Computed values

GaN, F at the N position (FN), neutral charge state, relaxed off-site F, interstitial-vacancy-like configuration; HSE06 (partly with r2SCAN force constants) + T-matrix (remark: not checked against measurements; rough, as an atom is too loosely held to be harmonic); lowest-lying phonon scattering resonance frequency, phase-shift derived, sharp or broad 2.1 THz